Computed values

Compound & Space group & Theory & Result \\
\hline
CuHg2GaTe4 & I-42m & r2SCAN+rVV10 & r2SCAN BTE mean free path Λ$_{50}$ at 50% thermal conductivity accumulation at 300 K 11.8 nm; four-phonon scattering rate of heat-carrying phonons normalized to their total rate at 300 K (Boltzmann equation, r2SCAN functional) 28.4 % \\
Ca2 Fe2 N3 & C2/m & DFT (r2SCAN) & r2SCAN BTE mean free path Λ$_{50}$ at 50% thermal conductivity accumulation at 300 K 27.5 nm; four-phonon scattering rate of heat-carrying phonons normalized to their total rate at 300 K (Boltzmann equation, r2SCAN functional) 6.3 %; bulk-normalised phonon thermal conductivity κ$_{ph}$/κ$_{ph}$,bulk at grain size d = 50 nm and T = 300 K (r2SCAN) 59.8 % \\
pyrochlore Lu$_{2}$Ru$_{2}$O$_{7}$ & - & DFT (r2SCAN) & r2SCAN BTE mean free path Λ$_{50}$ at 50% thermal conductivity accumulation at 300 K 42.7 nm; four-phonon scattering rate of heat-carrying phonons normalized to their total rate at 300 K (Boltzmann equation, r2SCAN functional) 13.4 % \\
Ba2 Mn1 Te3 & Pnma & r2SCAN+rVV10 & r2SCAN BTE mean free path Λ$_{50}$ at 50% thermal conductivity accumulation at 300 K 19.8 nm; four-phonon scattering rate of heat-carrying phonons normalized to their total rate at 300 K (Boltzmann equation, r2SCAN functional) 8.4 % \\